First-principles data

At the DFT (r2SCAN) level, a (100)-oriented surface of rutile-type silica (d_slab = 10.5 Å) shows a surface energy σ of 1.38 J/m2. Measurements on SiO2 (amorphous) find a mean surface energy of 0.27 J/m² (surface enthalpy).
At the DFT (r2SCAN) level, a (110)-oriented surface of orthorhombic PtAgCu2 (space group Pmm2) (d_slab = 6.6 Å) shows a surface energy σ of 1.29 J/m2.
At the LAK level, an atomically thin sheet of rucklidgeite (PbBi2Te4) (thickness of 2 layers) shows a m_e* of 0.12 m_e.
According to MACE-MPA-0 (machine-learned potential), the (100) surface of SrZrAg2Ga2 (space group Imm2) (4.3 Å film) has a surface energy σ of 0.77 J/m2.
According to PET-MAD-S 1.6 (machine-learned potential), orthorhombic Hf4ZrC4N (space group Imm2) has a transverse elastic wave velocity in the polycrystal of 3.834 km s⁻¹ and a Debye characteristic temperature from elastic data of 543.1 K.
At the DFT-PBEsol level, cubic Sr (strontium) (space group Im-3m) shows an a-axis lattice constant of 4.666 Å, a mass density of 2.864 g/cc, a nearest-neighbor distance averaged over all atoms of 4.041 Å and an average distance from Sr to its 8 nearest neighbors of 4.041 Å. Measurements on Sr (Im-3m) find a = 4.87 Å (β, bcc, phase stable above 547 C) and a density of 2.52 g/cm³ (γ, bcc, high-temperature phase, actual measurement temperature unclear).
At the r2SCAN+rVV10 level, the (110) surface of B2 WMo (space group Pm-3m) (17.8 Å film) shows a vacuum work function of 4.74 eV.
According to AM05, Nb (space group Im-3m) has a density of electronic states g(E) within roughly 0.4 eV on either side of the Fermi level of 1.316 states/eV per atom.
According to DFT-PBE, a (110)-oriented surface of tetragonal LiCuH2 (space group I-42d) (d_slab = 6.0 Å) has a calculated E_gap of 1.67 eV.
According to PET-OMat-S (machine-learned potential), monoclinic PdNiSi2 (space group P21) has a B_0 of 157 GPa.
At the HSE06@PBE level, an atomically thin sheet of tetragonal MgPbO2 (space group P4mm) (number of layers: 1) shows a calculated E_gap of 3.81 eV.
According to DFT (r2SCAN), a neutral Hf interstitial (Hf_i) in B1 hafnium carbide (supercell of 32 atoms) has a maximum host-atom displacement Δr_max of 0.457 Å.